First-principles data

Task: estimate the LDA result for InBNP (space group Amm2) (remark: doubtful: it includes the strain energy of another functional's geometry).
Answer: formation energy from the elements 0.50 eV atom⁻¹

Task: estimate the SevenNet-0 (machine-learned potential) result for trigonal Cd₃SSe₂ (space group P3m1).
Answer: formation energy from the elements -0.63 eV atom⁻¹

Task: estimate the PBE+U result for tetragonal Eu₂NdMn₆Si₆ (space group I4/mmm).
Answer: formation energy from the elements -0.43 eV atom⁻¹

Q: What does PBE+U give for tetragonal CsMg₂V₃O₁₀ (space group P4/mmm)?
A: The formation energy from the elements is -2.33 eV atom⁻¹.

Task: estimate the PBEsol result for rhombohedral CrZnTe₂ (space group R-3m) (remark: not the ground state).
Answer: formation energy from the elements -0.04 eV atom⁻¹

Task: estimate the PBE result for tetragonal ZrVC₂ (space group P4/mmm).
Answer: formation energy from the elements -0.50 eV atom⁻¹

Q: What does MACE-MPA-0+D3(BJ) (machine-learned potential) give for CdCl2 (space group P-4m2)?
A: The formation energy from the elements is -1.20 eV atom⁻¹.
When CdCl2 (C19, R-3m) is measured, the formation enthalpy is -391.5 kJ/mol, or -1.353 eV/atom (298.15 K).

Q: What does PET-OMat-S (machine-learned potential) give for HfSiC2 (space group P3m1)?
A: The formation energy from the elements is -0.08 eV atom⁻¹.

Q: What does LDA give for orthorhombic SbBiO₄ (space group Cmcm) (remark: doubtful)?
A: The formation energy from the elements is -1.68 eV atom⁻¹.

Task: estimate the LDA result for trigonal Pb₃Ge₂Si (space group P3m1).
Answer: formation energy from the elements 0.27 eV atom⁻¹

Q: What does PBE give for cubic perovskite PbSnO₃ (space group Pm-3m)?
A: The formation energy from the elements is -1.32 eV atom⁻¹.

Q: What does SevenNet-0 (machine-learned potential) give for rhombohedral ordered Sn₀.₅Si₀.₅O₂ (space group R-3m)?
A: The formation energy from the elements is -2.04 eV atom⁻¹.

Q: What does PBE+U give for rhombohedral KLuFe₆O₈ (space group R-3)?
A: The formation energy from the elements is -1.79 eV atom⁻¹.

Q: What does r²SCAN+D3(BJ) give for Cd3S2Se (space group I-4m2) (remark: doubtful: it includes the strain energy of another functional's geometry)?
A: The formation energy from the elements is -0.80 eV atom⁻¹.

Q: What does PET-OMAD-S (machine-learned potential) give for Cs2PbSnCl6 (space group P4/mmm)?
A: The formation energy from the elements is -1.51 eV atom⁻¹.

Q: What does PET-OMat-S (machine-learned potential) give for hexagonal ScB₃N₄ (space group P-6m2) (remark: doubtful: it includes the strain energy of another functional's geometry)?
A: The formation energy from the elements is 0.13 eV atom⁻¹.

Task: estimate the PET-OMat-S (machine-learned potential) result for trigonal ZnSiN₂ (space group P3m1).
Answer: formation energy from the elements -0.52 eV atom⁻¹

Task: estimate the MACE-MPA-0 (machine-learned potential) result for monoclinic ordered In₀.₅Al₀.₅P₀.₇₅Sb₀.₂₅ (space group Pm).
Answer: formation energy from the elements -0.26 eV atom⁻¹

Task: estimate the TPSS result for monoclinic WTiCN (space group P2/m) (remark: doubtful: it includes the strain energy of another functional's geometry).
Answer: formation energy from the elements -0.71 eV atom⁻¹

Task: estimate the r2SCAN result for monoclinic ordered SnS₁.₂₅Se₀.₇₅ (space group Cm) (Cm-ordered, unlike-pair fraction 54%) (remark: doubtful: it includes the strain energy of another functional's geometry).
Answer: formation energy from the elements -0.45 eV atom⁻¹

Q: What does r2SCAN give for trigonal NbMoCN (space group P3m1)?
A: The formation energy from the elements is -0.64 eV atom⁻¹.

Q: What does PBE give for rhombohedral ordered CoSi₀.₂₅Ge₀.₇₅ (space group R3)?
A: The formation energy from the elements is -0.25 eV atom⁻¹.

Q: What does LDA give for SnPb4Ge5 (space group I-4) (remark: doubtful: it includes the strain energy of another functional's geometry)?
A: The formation energy from the elements is 0.22 eV atom⁻¹.

Q: What does PET-OMat-S (machine-learned potential) give for VCo2Sn (space group Fm-3m)?
A: The formation energy from the elements is -0.08 eV atom⁻¹.

Q: What does PBE+D3(BJ) give for trigonal ordered In₀.₅Ga₀.₅S₀.₇₅Se₀.₂₅ (space group P3m1)?
A: The formation energy from the elements is -0.59 eV atom⁻¹.

Task: estimate the PBEsol result for Au2Mn2AsSb (space group P4mm).
Answer: formation energy from the elements 0.11 eV atom⁻¹

Task: estimate the PBEsol result for cubic BaAg₄La (space group F-43m).
Answer: formation energy from the elements -0.13 eV atom⁻¹

Q: What does r2SCAN give for rhombohedral PbSc₂ZrO₆ (space group R32)?
A: The formation energy from the elements is -3.10 eV atom⁻¹.

Task: estimate the PBE+D3(BJ) result for trigonal Sn₃S₅Se (space group P3m1).
Answer: formation energy from the elements -0.50 eV atom⁻¹

Q: What does SevenNet-l3i5 (machine-learned potential) give for AuPb4 (space group Ccce) (started as Aea2)?
A: The formation energy from the elements is -0.06 eV atom⁻¹.

Q: What does r²SCAN+D3(BJ) give for rhombohedral Bi₃SbSe₆ (space group R-3m) (remark: doubtful: it includes the strain energy of another functional's geometry)?
A: The formation energy from the elements is -0.39 eV atom⁻¹.

Task: estimate the PBEsol result for IrHf2NbO8 (space group Cmm2) (remark: doubtful: it includes the strain energy of another functional's geometry).
Answer: formation energy from the elements -2.62 eV atom⁻¹